orthorhombic tridymite (SiO2) [C2221], +0.8% biaxial strain in the (010) plane by MACE-MPA-0 (machine-learned potential) => energy relative to the unstrained cell 0.352 meV/atom, mean in-plane stress, positive in tension 0.439 GPa
MgTe [P-3m1] by r²SCAN+D3(BJ) => elastic constant C13 10.86 GPa, elastic constant C33 21.99 GPa, elastic constant C44 6.89 GPa, Poisson's ratio (Hill average) 0.314
SrAuCuGe2 [I-4m2] by MACE-MPA-0 (machine-learned potential) => volume 20.7 Å³ per atom
In5HfN6 [C2/m] by PBEsol => volume 12.8 Å³ per atom
Zr2Si [P4/nmm] by PET-MAD-S 1.6 (machine-learned potential) => bulk modulus 110 GPa
SrBaHf2O6 [P4/mmm] by PBEsol => energy of formation -3.39 eV per atom
InCu7O4 [C2/m] by AM05 => calculated smallest direct gap 0.588 eV
Sc5GaP6 [P4/mmm] by PBEsol => volume 18.0 Å³ per atom
HfCd [P4/nmm] by HSEsol => calculated band gap 0.00 eV
Hf3NbO8 [P-4m2], -0.75% biaxial strain in the (001) plane by rev-vdW-DF2 => calculated band gap 0.00 eV
Cr2Ni2AgAu3 [Fmmm] by PBEsol => longitudinal speed of sound in a polycrystal 4.275 km/s, transverse speed of sound in a polycrystal 2.063 km/s, elastic Debye temperature 283.0 K
Tl2PBi [I-42d], +4.5% shear strain between [001] and [110] by r2SCAN => mean distance to the nearest neighbour 2.721 Å, shortest distance from Tl to its first shell of neighbours 2.643 Å, longest distance from Tl to its first shell of neighbours 2.999 Å
K2NaLaF6 [I4/m], +0.75% biaxial strain in the (001) plane by r2SCAN => energy relative to the unstrained cell 0.109 meV/atom, mean in-plane stress, positive in tension 0.479 GPa
Cu4Ni [I4/mmm] by HSE06 => calculated band gap 0.00 eV [observed: Cu0.8Ni0.2 (alloy): band gap = 0 eV (metallic, no gap)]
AcRuCoO6 [P-31c] by r2SCAN => energy of formation -1.93 eV per atom
AlNbO4 [P21212], -1% biaxial strain in the (100) plane by optPBE-vdW => volume 10.3 Å³ per atom